Calculated properties

DFT-r2SCAN run on Cu2SiO3 (space group Cmc21) finished: formation energy from the elements = -1.62 eV atom⁻¹
DFT-r2SCAN run on monoclinic Au2IrO3 (space group #3) finished: calculated E_gap = 0.00 eV
r2SCAN+rVV10 run on monoclinic AlIrMgNaO6 (space group #5) finished: formation energy from the elements = -1.96 eV atom⁻¹
DFT-r2SCAN run on tetragonal Mn3Si (space group #139) finished: density = 6.66 g/cc, energy of cohesion = 3.87 eV atom⁻¹, D(EF) = 0.403 per eV per atom [measured: Mn3Si (high temperature form): density = 6.6 g/cm³ (pycnometry)]
DFT-r2SCAN run on orthorhombic NbO5Y2 (space group #62) finished: largest local moment = 0.38 μ_B, net magnetization = 0.00 T, energy of the lowest non-ferromagnetic order relative to the ferromagnetic state = -1 meV per magnetic atom
r2SCAN+rVV10 run on orthorhombic N4Sn2TaY (space group #61) finished: formation energy from the elements = -0.91 eV atom⁻¹
DFT-r2SCAN run on TaIr12In3B2 (space group P-4m2) finished: formation energy from the elements = -0.32 eV atom⁻¹
DFT-r2SCAN run on hexagonal P2Rh3Sc3Si (space group #189) finished: formation energy from the elements = -1.39 eV atom⁻¹
r2SCAN+U run on triclinic MoNi2O5 (space group #2) finished: calculated Eg^dir = 2.11 eV
DFT-HSE06 run on rhombohedral Cl12Ga3KTe8 (space group #155) finished: calculated E_gap = 2.06 eV
r2SCAN+rVV10 run on Cs4TeS (space group I-4m2) finished: formation energy from the elements = -1.06 eV atom⁻¹
r2SCAN+rVV10 run on Fe4CoNiPd2Al8 (space group P4/mmm) finished: shear modulus of elasticity = 93 GPa, modulus of elasticity = 232 GPa
DFT-r2SCAN run on tetragonal Ba2FeMnO10Sm2Zn2 (space group #115) (remark: 4f moments left out) finished: largest local moment = 3.63 μ_B, net magnetization = 0.00 T, energy of the lowest non-ferromagnetic order relative to the ferromagnetic state = -82.5 meV per magnetic atom
DFT-r2SCAN run on tetragonal IrMnNiScY (space group #129) (remark: the magnetic order is undecided) finished: largest local moment = 3.79 μ_B, net magnetization = 0.58 T, unsigned degree of spin polarisation at EF = 14 %, energy of the lowest non-ferromagnetic order relative to the ferromagnetic state = 0.0 meV per magnetic atom
r2SCAN+rVV10 run on trigonal GeIn2Te4 (space group #147) finished: cell volume per atom = 32.8 A^3/atom
r2SCAN+U run on ZnNiFeGaO5 (space group Pm) finished: cell volume per atom = 10.7 A^3/atom
r2SCAN+rVV10 run on orthorhombic MgO6SbTa (space group #60) finished: cell volume per atom = 11.1 A^3/atom
r2SCAN+rVV10 run on Mg3In2Te6 (space group C2) finished: bulk modulus B = 30 GPa
DFT-r2SCAN run on hexagonal Ge2HfN5Y (space group #187) finished: formation energy from the elements = -0.71 eV atom⁻¹
r2SCAN+rVV10 run on Sn(OH)Br (space group Pbam) finished: magnetic moment = 0.00 μB/atom
BEEF-vdW run on trigonal O7Pt2Rh3 (space group #143), compare: mixture finished: E_f (BEEF-vdW) = -0.516 eV atom⁻¹, σ(ΔEf) over the BEEF-vdW ensemble = 0.254 eV atom⁻¹, ensemble error estimate for the energy with respect to the mixture of competing phases = 46 meV atom⁻¹, fraction of the ensemble in which it is lower in energy than the mixture of competing phases = 0.00 %
diffusion Monte Carlo on cohesion (with LDA's fixed nodes) run on Mg3SeO6 (space group R-3) finished: DMC cohesive energy = 4.51 eV atom⁻¹
r2SCAN+U run on monoclinic Al2Ni2O5 (space group #11) finished: density = 4.99 g/cc, decomposition energy (negative if stable) = 33 meV atom⁻¹
DFT-HSE06 run on tetragonal Br3Cs4Si (space group #111) finished: calculated Eg^dir = 1.49 eV